MoP4 [C2/c], r2SCAN structure, axes a < c < b; HSE (remark: its Fermi surface is small, so slight doping could change this greatly; this method found a gap on its coarse mesh, which may be false); ρλ product (constant mean free path, from the direction-averaged conductivity) 2950 ×10⁻¹⁶ Ω m²
LuRuB4 [Pbam], r2SCAN structure, axes c < a < b; HSE; resistivity–mean free path product for transport along a, constant-λ approximation 32.0 ×10⁻¹⁶ Ω m²; ρλ along the b axis at constant λ 39.6 ×10⁻¹⁶ Ω m²; resistivity–mean free path product for transport along c, constant-λ approximation 39.8 ×10⁻¹⁶ Ω m²; ρλ product (constant mean free path, from the direction-averaged conductivity) 36.7 ×10⁻¹⁶ Ω m²
tetragonal LaCu₂Ge₂ [I4/mmm, #139], geometry optimized at the r²SCAN level; r²SCAN; resistivity–mean free path product for transport along a, constant-λ approximation 17.1 ×10⁻¹⁶ Ω m²; resistivity–mean free path product for transport along c, constant-λ approximation 13.3 ×10⁻¹⁶ Ω m²; ρλ product (constant mean free path, from the direction-averaged conductivity) 15.6 ×10⁻¹⁶ Ω m²
Ca3Al2Ge2 [Immm], r2SCAN structure, axes a < b < c; HSE; resistivity–mean free path product for transport along a, constant-λ approximation 23.7 ×10⁻¹⁶ Ω m²; ρλ along the b axis at constant λ 30.1 ×10⁻¹⁶ Ω m²; resistivity–mean free path product for transport along c, constant-λ approximation 266 ×10⁻¹⁶ Ω m²; ρλ product (constant mean free path, from the direction-averaged conductivity) 37.9 ×10⁻¹⁶ Ω m²